| formula | case | theory | remark | result |
|---|---|---|---|---|
| freestanding (112)-oriented tetragonal HfO<sub>2</sub> (P42/nmc) thin film with a thickness of 8 cation layers | indexed with a = 3.6 Å, b = 3.6 Å, c = 5.2 Å, coverage of 1 HCl per 36 Å² on each surface | PBEsol on r2SCAN+rVV10 geometries | not checked against measurements; it may have no barrier to the lower form; only metastable | surface formation energy (mean of both faces, relative to the crystal and free HCl at 0 K) 0.55 J m⁻²; energy with respect to the bulk monoclinic (P21/c) phase and isolated HCl at 0 K 290.2 meV per cation; average adsorption energy E<sub>ads</sub> per HCl molecule, referenced to the clean slab (negative if favourable) -2.623 eV |
| free-standing (100) slab of nonpolar orthorhombic (Pbcn) Hf<sub>0.5</sub>Zr<sub>0.5</sub>O<sub>2</sub> with 4 cation layers | orientation given in the axes of a 4.9 × 5.7 × 5.2 Å cell, Hf planes alternating with Zr planes, both faces clean | PBEsol on r2SCAN+rVV10 geometries | not checked against measurements | surface formation energy (mean of both faces) 1.86 J m⁻²; E<sub>rel</sub> (reference: bulk monoclinic P21/c) 1005.0 meV per cation; E<sub>rel</sub> of the parent crystal (reference: bulk monoclinic P21/c) 146.2 meV per cation; vacuum-level difference ΔE<sub>vac</sub> between the two sides (absolute value) 0.00 eV |
| substrate-free ZrO<sub>2</sub> film 8 cation layers thick, cut parallel to the (-101) plane of the monoclinic P21/c crystal | double-sided HF adsorption, 1 per side per 35 Å² cell | r2SCAN on r2SCAN+rVV10 geometries | not checked against measurements | surface formation energy (mean of both faces, relative to the crystal and free HF at 0 K) 0.36 J m⁻²; energy with respect to the bulk monoclinic (P21/c) phase and isolated HF at 0 K 99.7 meV per cation; average adsorption energy E<sub>ads</sub> per HF molecule, referenced to the clean slab (negative if favourable) -2.438 eV |